DFT results

Compound & Symmetry & Theory & Remark & Result \\
\hline
Ti$_6$PdIn & Pm$\bar{3}$, No. 200 & LDA & doubtful: the average over energy may be far from the value at the Fermi level itself, and can even change the other way & density of states within about 0.2 eV of the Fermi level 1.220 states/eV per atom \\
CuAgHgSiTe$_4$ & I$\bar{4}$, No. 82 & PBEsol & - & volume 29 Å³ per atom \\